Relaxed structures from a DFT study of Nb on Si's site at the Si core of the Frank partial of vacancy type in SiC (P63mc)

They can include metastable forms and reference structures, such as a clean host or a free molecule. Learned potentials proposed many of the starting structures, and made any amorphous part.

The defect in the dipole's cell (C360NbSi359, charge -2, net moment 1 μB), relaxed in r2SCAN:
720
Lattice="15.9459 -19.0004 0.0069 16.0182 19.0004 0.1043 0 0 12.3107" pbc="T T T"
Si 21.27 -10.877 0.045
Si 19.475 -8.43 0.046
C 14.192 -6.489 0.045
C 21.255 -8.99 0.052
Si 24.8 -8.018 0.073
C 19.477 -6.546 0.062
C 24.8 -6.145 0.076
Si 15.978 -5.929 0.059
Si 21.232 -5.857 0.065
C 16.021 -4.06 0.087
C 21.238 -4 0.073
C 10.703 -3.711 0.061
Si 17.786 -3.436 0.086
Si 12.542 -3.338 0.09
C 17.852 -1.566 0.108
Si 16.118 -0.934 0.127
C 16.104 0.93 0.147
C 21.233 0.919 0.094
Si 19.521 1.544 0.113
C 8.986 2.867 0.115
C 14.286 3.412 0.142
C 19.487 3.416 0.111
Si 10.731 3.751 0.144
Si 21.263 3.945 0.099
Si 16.03 4.055 0.125
C 10.689 5.61 0.109
Si 7.123 5.753 0.065
C 21.284 5.822 0.094
C 16.01 5.93 0.106
Si 12.459 6.382 0.109
Si 17.776 6.563 0.097
C 7.132 7.66 0.065
C 12.469 8.26 0.092
C 17.771 8.458 0.084
Si 10.662 8.695 0.086
Si 15.996 9.077 0.086
C 10.664 10.576 0.071
C 12.679 -1.512 0.165
Si 10.972 -0.869 0.22
Si 14.377 1.551 0.178
C 11.033 0.919 0.277
Si 9.216 1.025 0.389
Si 6.356 0.227 1.226
C 7.996 -3.324 1.409
Si 4.46 -2.31 1.428
C 4.499 -0.359 1.356
C 16.803 -16.75 1.489
C 18.63 -14.197 1.527
C 13.264 -14.015 1.521
Si 15.051 -13.476 1.526
C 15.056 -11.561 1.549
C 9.735 -11.11 1.529
Si 13.292 -10.824 1.544
C 7.947 -8.399 1.508
Si 11.514 -8.153 1.543
C 6.166 -5.683 1.482
Si 7.97 -5.233 1.467
C 2.635 -2.906 1.46
Si 0.806 0.324 1.452
C 6.354 2.286 1.482
Si 2.675 2.879 1.481
Si 20.414 -13.514 1.551
C 20.408 -11.584 1.575
Si 18.614 -10.992 1.564
C 18.6 -9.095 1.579
C 13.269 -8.931 1.557
C 23.927 -8.737 1.604
Si 16.831 -8.454 1.575
Si 22.123 -8.288 1.595
C 16.84 -6.567 1.595
C 22.12 -6.419 1.605
C 11.516 -6.269 1.557
Si 18.608 -5.933 1.603
Si 13.336 -5.834 1.586
Si 23.866 -5.653 1.607
C 18.637 -4.064 1.622
C 13.39 -3.985 1.625
C 23.834 -3.809 1.611
Si 15.175 -3.418 1.63
Si 20.392 -3.399 1.621
Si 9.814 -3.014 1.603
Si 25.507 -2.857 1.605
C 29.126 -2.928 1.6
C 20.474 -1.543 1.636
Si 18.716 -0.936 1.647
Nb 23.97 -0.788 1.62
C 30.928 -0.302 1.583
C 25.527 0.53 1.587
Si 27.326 0.577 1.595
C 27.444 2.568 1.609
Si 29.234 3.055 1.608
Si 8.038 3.312 1.629
C 22.112 3.3 1.638
Si 23.892 3.753 1.617
C 8.033 5.223 1.616
C 23.941 5.616 1.62
C 18.642 5.925 1.637
Si 25.76 5.984 1.624
Si 9.78 6.106 1.64
Si 15.127 6.538 1.643
Si 20.425 6.483 1.629
C 9.8 7.99 1.626
Si 7.986 8.386 1.606
C 15.124 8.425 1.628
C 20.422 8.374 1.62
Si 23.997 8.705 1.62
Si 13.331 8.949 1.628
Si 18.662 9.066 1.62
C 13.321 10.848 1.613
C 18.646 10.968 1.609
Si 11.512 11.319 1.609
Si 22.205 11.402 1.606
Si 16.863 11.63 1.609
C 11.5 13.232 1.602
C 16.847 13.552 1.596
Si 13.222 14.1 1.6
Si 18.642 14.168 1.587
Si 14.984 16.759 1.584
C 15.261 -1.555 1.667
Si 13.539 -0.915 1.7
C 13.553 0.927 1.728
C 18.676 0.926 1.663
Si 22.172 1.418 1.651
Si 16.948 1.559 1.679
C 11.674 3.324 1.693
C 16.889 3.438 1.663
Si 13.406 3.993 1.678
Si 18.644 4.045 1.65
C 13.37 5.845 1.65
C 9.943 -1.18 1.789
Si 11.818 1.509 1.789
C 8.758 -0.071 2.039
C 7.281 -0.565 2.61
Si 7.18 -2.517 2.903
Si 3.573 0.304 2.931
C 14.075 -16.683 3.04
Si 15.893 -16.094 3.037
Si 8.848 -7.861 3.047
C 8.831 -5.958 3.023
Si 5.314 -4.956 3.014
C 5.348 -3.009 2.976
C 1.735 -0.325 2.978
C 3.597 2.238 3.01
Si 5.41 2.909 3.031
C 15.931 -14.167 3.061
Si 17.724 -13.552 3.071
Si 12.393 -13.299 3.063
C 17.726 -11.634 3.097
C 12.392 -11.383 3.079
Si 15.95 -10.966 3.093
Si 21.27 -10.877 3.121
Si 10.64 -10.58 3.07
C 15.939 -9.071 3.109
C 21.255 -8.99 3.127
C 10.602 -8.684 3.076
Si 14.179 -8.367 3.102
Si 19.475 -8.43 3.124
Si 24.8 -8.018 3.14
C 14.192 -6.489 3.123
C 19.477 -6.547 3.14
C 24.8 -6.145 3.138
Si 15.978 -5.929 3.137
Si 21.232 -5.857 3.147
Si 10.658 -5.577 3.095
Si 26.522 -5.229 3.144
C 10.703 -3.711 3.139
C 26.501 -3.306 3.148
Si 28.176 -2.314 3.14
C 28.14 -0.258 3.141
Si 30 0.358 3.134
Si 24.596 1.221 3.138
C 24.72 3.07 3.149
Si 26.569 3.315 3.147
C 5.391 4.874 3.082
Si 7.123 5.753 3.143
C 7.132 7.66 3.142
C 10.664 10.576 3.147
C 21.307 10.834 3.147
Si 14.178 11.558 3.15
Si 19.543 11.577 3.145
C 14.154 13.497 3.14
C 19.532 13.5 3.128
Si 15.934 14.188 3.134
C 15.916 16.116 3.122
Si 17.735 16.749 3.103
C 16.021 -4.061 3.165
C 21.237 -4.002 3.163
Si 17.786 -3.436 3.165
Si 12.542 -3.338 3.168
Si 22.971 -3.299 3.179
C 17.852 -1.566 3.187
C 12.679 -1.512 3.242
Si 16.118 -0.935 3.204
Si 21.289 -0.906 3.224
C 16.105 0.93 3.221
C 21.249 0.919 3.221
Si 19.529 1.543 3.207
C 8.986 2.867 3.192
C 14.287 3.412 3.219
C 19.489 3.416 3.188
Si 10.731 3.751 3.221
Si 21.265 3.944 3.178
Si 16.03 4.055 3.201
C 26.615 5.244 3.163
C 10.689 5.61 3.186
C 21.284 5.821 3.165
C 16.01 5.93 3.183
Si 23.084 6.301 3.159
Si 12.459 6.382 3.186
Si 17.776 6.563 3.174
C 23.081 8.185 3.158
C 12.469 8.26 3.17
C 17.771 8.458 3.161
Si 10.661 8.695 3.163
Si 21.327 8.938 3.156
Si 15.996 9.077 3.163
C 15.978 10.98 3.15
C 23.028 -1.461 3.348
Si 10.972 -0.869 3.297
Si 14.377 1.551 3.253
C 11.033 0.919 3.354
Si 9.215 1.025 3.466
Si 6.356 0.227 4.304
C 4.499 -0.36 4.434
Si 7.969 -5.233 4.544
C 7.996 -3.325 4.486
C 2.635 -2.906 4.538
Si 4.46 -2.31 4.506
Si 0.805 0.323 4.533
C 16.801 -16.752 4.569
C 18.629 -14.198 4.606
C 13.247 -14.036 4.598
Si 15.041 -13.488 4.604
Si 20.414 -13.515 4.629
C 15.05 -11.568 4.626
C 9.736 -11.108 4.607
Si 18.614 -10.993 4.642
Si 13.291 -10.825 4.622
C 13.268 -8.932 4.635
C 7.947 -8.399 4.586
Si 11.514 -8.154 4.621
C 11.516 -6.27 4.634
C 6.166 -5.684 4.56
C 6.353 2.286 4.56
Si 2.675 2.878 4.559
C 20.408 -11.585 4.652
C 18.601 -9.095 4.657
C 23.929 -8.738 4.679
Si 16.831 -8.455 4.654
Si 22.121 -8.298 4.673
C 16.839 -6.568 4.674
C 22.118 -6.435 4.683
Si 18.606 -5.935 4.682
Si 13.335 -5.834 4.664
Si 23.869 -5.703 4.687
C 18.631 -4.068 4.702
C 13.389 -3.985 4.703
C 23.848 -3.896 4.697
Si 15.174 -3.418 4.708
Si 20.38 -3.401 4.706
Si 9.813 -3.014 4.681
Si 25.488 -2.951 4.688
C 29.124 -2.931 4.679
C 15.26 -1.554 4.744
C 20.426 -1.549 4.744
Si 24.199 -1.076 4.738
Si 18.693 -0.934 4.738
C 30.927 -0.305 4.666
C 25.33 0.434 4.69
Si 27.224 0.518 4.678
C 18.662 0.927 4.742
C 27.389 2.517 4.687
Si 29.202 3.023 4.685
Si 8.038 3.312 4.706
C 22.1 3.338 4.723
C 16.887 3.439 4.74
Si 23.887 3.764 4.697
Si 18.644 4.045 4.728
C 8.033 5.223 4.693
C 23.942 5.626 4.695
C 13.371 5.844 4.727
C 18.642 5.925 4.714
Si 25.761 5.987 4.703
Si 9.78 6.105 4.718
Si 15.128 6.537 4.72
Si 20.425 6.484 4.704
C 9.801 7.988 4.703
Si 7.987 8.385 4.682
C 15.125 8.424 4.705
C 20.422 8.375 4.695
Si 23.997 8.705 4.697
Si 13.332 8.948 4.705
Si 18.662 9.066 4.697
C 13.321 10.847 4.69
C 18.646 10.968 4.686
Si 11.512 11.314 4.685
Si 22.205 11.402 4.684
Si 16.863 11.629 4.686
C 11.498 13.227 4.677
C 16.847 13.552 4.674
Si 13.221 14.097 4.677
Si 18.642 14.168 4.664
Si 14.983 16.757 4.663
Si 13.538 -0.915 4.777
C 13.552 0.927 4.804
Si 22.186 1.468 4.789
Si 16.94 1.561 4.755
C 11.673 3.324 4.77
Si 13.406 3.993 4.754
C 9.942 -1.18 4.866
Si 11.818 1.509 4.866
C 8.758 -0.071 5.117
C 7.281 -0.565 5.688
Si 7.18 -2.517 5.981
Si 3.573 0.303 6.009
C 14.059 -16.693 6.117
Si 15.883 -16.1 6.113
C 15.925 -14.172 6.139
Si 17.721 -13.555 6.148
Si 12.388 -13.304 6.141
Si 10.64 -10.58 6.148
Si 8.848 -7.861 6.125
C 8.831 -5.958 6.101
Si 5.314 -4.956 6.092
C 5.348 -3.009 6.054
C 1.735 -0.327 6.057
C 3.597 2.237 6.088
Si 5.41 2.909 6.109
C 17.724 -11.636 6.174
C 12.391 -11.386 6.157
Si 15.947 -10.97 6.17
Si 21.27 -10.88 6.2
C 15.937 -9.074 6.187
C 21.255 -8.995 6.206
C 10.602 -8.684 6.154
Si 14.178 -8.368 6.18
Si 19.476 -8.431 6.201
Si 24.803 -8.033 6.223
C 14.191 -6.49 6.201
C 19.479 -6.546 6.218
C 24.806 -6.169 6.224
Si 15.977 -5.93 6.215
Si 21.237 -5.86 6.223
Si 10.658 -5.578 6.173
Si 26.523 -5.248 6.225
C 16.017 -4.061 6.243
C 21.247 -4 6.236
C 10.702 -3.712 6.216
Si 17.781 -3.437 6.244
Si 12.541 -3.338 6.245
Si 22.99 -3.308 6.234
C 26.496 -3.325 6.226
Si 28.167 -2.325 6.218
C 28.1 -0.274 6.215
Si 29.977 0.351 6.208
Si 24.449 1.248 6.187
C 24.714 3.086 6.229
Si 26.549 3.307 6.23
C 5.391 4.873 6.16
C 26.613 5.241 6.24
Si 7.123 5.752 6.22
C 21.281 5.834 6.246
Si 23.083 6.304 6.237
C 7.133 7.659 6.219
C 23.081 8.188 6.236
C 12.472 8.257 6.247
C 17.771 8.459 6.239
Si 10.665 8.69 6.24
Si 21.327 8.938 6.234
Si 15.996 9.076 6.241
C 10.668 10.568 6.225
C 21.307 10.835 6.224
C 15.978 10.98 6.228
Si 14.178 11.557 6.227
Si 19.542 11.577 6.222
C 14.153 13.495 6.217
C 19.532 13.499 6.206
Si 15.933 14.186 6.212
C 15.915 16.114 6.2
Si 17.735 16.748 6.181
C 17.837 -1.567 6.271
C 12.677 -1.512 6.319
C 23.136 -1.423 6.265
Si 16.109 -0.934 6.285
Si 21.333 -0.907 6.263
C 16.099 0.931 6.299
C 21.222 0.912 6.293
Si 19.514 1.541 6.283
Si 14.373 1.551 6.331
C 8.986 2.867 6.27
C 14.285 3.412 6.296
C 19.485 3.416 6.267
Si 10.731 3.751 6.298
Si 21.256 3.961 6.259
Si 16.029 4.055 6.279
C 10.69 5.609 6.264
C 16.01 5.93 6.26
Si 12.46 6.38 6.263
Si 17.776 6.564 6.252
Si 10.971 -0.869 6.374
C 11.033 0.92 6.431
Si 9.215 1.025 6.544
Si 6.356 0.227 7.381
C 4.5 -0.36 7.511
C 16.796 -16.754 7.645
C 6.165 -5.684 7.638
Si 7.969 -5.233 7.622
C 7.996 -3.325 7.564
C 2.636 -2.907 7.615
Si 4.46 -2.311 7.583
Si 0.8 0.321 7.608
C 6.354 2.286 7.637
Si 2.672 2.877 7.636
C 18.627 -14.2 7.683
C 13.245 -14.04 7.676
Si 15.038 -13.491 7.682
Si 20.413 -13.516 7.706
C 15.049 -11.571 7.704
C 20.408 -11.586 7.731
C 9.736 -11.108 7.685
Si 18.613 -10.994 7.719
Si 13.29 -10.827 7.699
C 18.6 -9.096 7.735
C 13.267 -8.933 7.713
Si 16.831 -8.456 7.731
C 7.947 -8.399 7.664
Si 11.513 -8.154 7.698
C 11.515 -6.27 7.712
Si 13.334 -5.835 7.742
C 30.916 -0.308 7.739
C 25.285 0.458 7.74
Si 18.642 14.168 7.742
Si 14.98 16.754 7.739
C 23.928 -8.745 7.76
Si 22.122 -8.301 7.75
C 16.84 -6.569 7.751
C 22.119 -6.437 7.76
Si 18.608 -5.935 7.758
Si 23.87 -5.706 7.763
C 18.635 -4.066 7.777
C 13.387 -3.985 7.78
C 23.845 -3.896 7.767
Si 15.17 -3.418 7.786
Si 20.388 -3.402 7.776
Si 9.813 -3.014 7.759
Si 25.489 -2.954 7.765
C 29.12 -2.935 7.756
C 15.251 -1.555 7.822
C 20.46 -1.55 7.791
Si 24.209 -1.074 7.765
Si 18.708 -0.936 7.802
Si 27.189 0.519 7.751
C 18.653 0.925 7.818
Si 22.181 1.471 7.83
Si 16.935 1.56 7.833
C 27.382 2.515 7.765
Si 29.194 3.019 7.764
Si 8.038 3.311 7.784
C 11.673 3.324 7.848
C 22.095 3.343 7.796
C 16.886 3.439 7.818
Si 23.884 3.768 7.774
Si 13.406 3.992 7.833
Si 18.641 4.046 7.805
C 8.033 5.222 7.771
C 23.94 5.63 7.775
C 13.371 5.844 7.805
C 18.641 5.926 7.792
Si 25.759 5.986 7.78
Si 9.781 6.104 7.796
Si 15.128 6.537 7.798
Si 20.423 6.49 7.785
C 9.802 7.986 7.781
Si 7.987 8.381 7.761
C 15.126 8.423 7.783
C 20.421 8.379 7.775
Si 23.997 8.705 7.776
Si 13.333 8.946 7.783
Si 18.661 9.067 7.776
C 13.323 10.845 7.768
C 18.646 10.969 7.764
Si 11.513 11.309 7.764
Si 22.205 11.402 7.762
Si 16.862 11.629 7.764
C 11.499 13.221 7.758
C 16.847 13.551 7.752
Si 13.221 14.094 7.756
C 9.943 -1.18 7.944
Si 13.533 -0.914 7.855
C 13.55 0.928 7.883
Si 11.817 1.509 7.944
C 8.758 -0.071 8.195
C 7.282 -0.565 8.766
C 5.348 -3.009 9.131
Si 7.18 -2.517 9.059
C 1.735 -0.327 9.131
Si 3.573 0.303 9.085
C 14.058 -16.693 9.193
Si 15.883 -16.1 9.19
C 15.925 -14.172 9.216
Si 17.72 -13.556 9.225
Si 12.388 -13.305 9.218
C 12.391 -11.387 9.235
Si 15.947 -10.97 9.247
Si 10.64 -10.58 9.226
C 10.602 -8.684 9.232
Si 8.848 -7.861 9.203
C 8.831 -5.958 9.179
Si 5.314 -4.956 9.17
C 3.597 2.237 9.164
Si 5.41 2.909 9.186
C 5.391 4.873 9.237
C 17.724 -11.636 9.252
Si 21.27 -10.88 9.278
C 15.937 -9.074 9.263
C 21.255 -8.995 9.284
Si 14.178 -8.368 9.257
Si 19.476 -8.431 9.279
Si 24.803 -8.033 9.301
C 14.191 -6.49 9.278
C 19.479 -6.546 9.295
C 24.805 -6.169 9.301
Si 15.977 -5.93 9.291
Si 21.237 -5.86 9.3
Si 10.658 -5.578 9.25
Si 26.523 -5.248 9.304
C 16.017 -4.061 9.319
C 21.247 -4 9.311
C 10.703 -3.712 9.294
Si 17.781 -3.437 9.318
Si 12.541 -3.338 9.324
Si 22.99 -3.308 9.3
C 26.495 -3.325 9.302
Si 28.166 -2.325 9.295
C 17.837 -1.568 9.334
C 23.135 -1.423 9.274
Si 21.331 -0.907 9.321
C 28.096 -0.274 9.286
Si 29.975 0.351 9.281
C 21.213 0.912 9.345
Si 24.439 1.248 9.278
C 8.986 2.867 9.348
C 24.712 3.086 9.309
Si 26.547 3.306 9.308
C 19.484 3.416 9.343
Si 21.255 3.962 9.332
C 26.612 5.24 9.317
C 10.69 5.609 9.342
Si 7.123 5.752 9.298
C 21.28 5.834 9.324
C 16.01 5.93 9.339
Si 23.082 6.304 9.317
Si 12.46 6.38 9.342
Si 17.776 6.564 9.33
C 7.133 7.659 9.298
C 23.081 8.188 9.315
C 12.472 8.257 9.325
C 17.771 8.459 9.317
Si 10.665 8.69 9.319
Si 21.327 8.938 9.313
Si 15.996 9.076 9.319
C 10.668 10.568 9.304
C 21.307 10.835 9.303
C 15.978 10.98 9.306
Si 14.178 11.557 9.305
Si 19.542 11.577 9.3
C 14.153 13.495 9.295
C 19.532 13.499 9.284
Si 15.933 14.186 9.289
C 15.915 16.114 9.276
Si 17.735 16.748 9.258
C 12.678 -1.512 9.399
Si 16.109 -0.934 9.356
C 16.097 0.931 9.377
Si 19.509 1.541 9.352
Si 14.372 1.552 9.41
C 14.285 3.412 9.375
Si 10.731 3.751 9.377
Si 16.028 4.056 9.357
Si 10.971 -0.869 9.453
C 11.033 0.92 9.51
Si 9.215 1.025 9.622
Si 6.356 0.227 10.459
C 7.996 -3.324 10.642
C 4.499 -0.36 10.588
C 16.801 -16.752 10.72
C 7.947 -8.399 10.742
C 6.166 -5.684 10.716
Si 7.969 -5.233 10.7
C 2.635 -2.906 10.692
Si 4.46 -2.31 10.661
Si 0.805 0.323 10.682
C 6.354 2.286 10.715
Si 2.675 2.878 10.712
C 18.629 -14.198 10.759
C 13.247 -14.037 10.754
Si 15.041 -13.488 10.76
Si 20.414 -13.515 10.783
C 15.05 -11.568 10.782
C 20.408 -11.585 10.808
C 9.736 -11.108 10.762
Si 18.614 -10.993 10.796
Si 13.29 -10.825 10.776
C 18.601 -9.095 10.812
C 13.268 -8.932 10.79
C 23.929 -8.738 10.84
Si 16.831 -8.455 10.807
Si 22.121 -8.298 10.828
Si 11.514 -8.154 10.776
C 16.839 -6.568 10.827
C 22.118 -6.435 10.838
C 11.516 -6.27 10.79
Si 18.606 -5.935 10.835
Si 13.335 -5.834 10.819
Si 23.869 -5.702 10.838
C 23.847 -3.894 10.837
Si 20.38 -3.402 10.847
Si 9.813 -3.014 10.837
Si 25.487 -2.948 10.841
C 29.125 -2.931 10.832
C 20.426 -1.55 10.839
Si 24.196 -1.072 10.793
C 30.926 -0.305 10.81
C 25.319 0.439 10.796
Si 27.216 0.518 10.827
C 27.387 2.516 10.843
Si 29.201 3.022 10.842
C 8.033 5.223 10.849
Si 7.987 8.385 10.84
C 13.321 10.846 10.847
C 18.646 10.968 10.842
Si 11.512 11.314 10.843
Si 22.205 11.402 10.84
Si 16.863 11.63 10.842
C 11.498 13.226 10.837
C 16.847 13.552 10.829
Si 13.221 14.097 10.833
Si 18.642 14.168 10.82
Si 14.983 16.756 10.815
C 18.631 -4.068 10.852
C 13.389 -3.985 10.858
Si 15.174 -3.418 10.863
C 15.26 -1.554 10.9
Si 13.538 -0.915 10.934
Si 18.692 -0.934 10.867
C 18.655 0.927 10.893
Si 22.183 1.465 10.855
Si 16.936 1.561 10.91
Si 8.038 3.312 10.862
C 11.674 3.324 10.926
C 22.097 3.339 10.866
C 16.886 3.439 10.896
Si 23.885 3.761 10.851
Si 13.406 3.993 10.911
Si 18.642 4.046 10.883
C 23.942 5.624 10.855
C 13.371 5.845 10.884
C 18.642 5.925 10.871
Si 25.76 5.986 10.857
Si 9.78 6.105 10.874
Si 15.128 6.537 10.876
Si 20.425 6.485 10.865
C 9.801 7.988 10.859
C 15.125 8.424 10.861
C 20.422 8.376 10.854
Si 23.997 8.705 10.854
Si 13.332 8.948 10.861
Si 18.662 9.066 10.854
C 9.942 -1.18 11.022
C 13.552 0.927 10.962
Si 11.818 1.509 11.023
C 8.758 -0.071 11.273
C 7.281 -0.565 11.844
Si 7.18 -2.517 12.136
Si 5.314 -4.956 12.247
C 5.348 -3.009 12.209
C 23.032 -1.453 12.197
C 1.735 -0.325 12.209
Si 3.573 0.304 12.163
C 3.597 2.238 12.242
C 14.074 -16.684 12.269
Si 15.892 -16.095 12.266
C 15.931 -14.167 12.293
Si 17.724 -13.553 12.302
Si 12.392 -13.3 12.296
C 17.726 -11.634 12.329
C 12.391 -11.384 12.312
Si 15.95 -10.966 12.324
Si 10.64 -10.58 12.303
C 15.938 -9.071 12.341
C 10.602 -8.684 12.31
Si 14.179 -8.367 12.335
Si 8.848 -7.861 12.28
C 8.831 -5.958 12.257
Si 10.658 -5.577 12.328
Si 24.555 1.219 12.339
Si 5.41 2.909 12.263
C 5.391 4.874 12.315
Si 17.735 16.749 12.335
Si 26.523 -5.23 12.383
Si 22.972 -3.295 12.356
C 26.503 -3.309 12.376
Si 28.176 -2.315 12.372
Si 21.288 -0.904 12.36
C 28.139 -0.259 12.358
Si 29.998 0.358 12.353
C 24.719 3.068 12.392
Si 26.565 3.312 12.39
C 26.614 5.242 12.393
Si 23.083 6.3 12.394
C 23.081 8.185 12.392
Si 21.327 8.937 12.391
C 21.307 10.834 12.38
C 15.978 10.98 12.384
Si 14.178 11.558 12.383
Si 19.543 11.577 12.378
C 14.154 13.497 12.373
C 19.532 13.5 12.362
Si 15.934 14.188 12.367
C 15.915 16.116 12.354
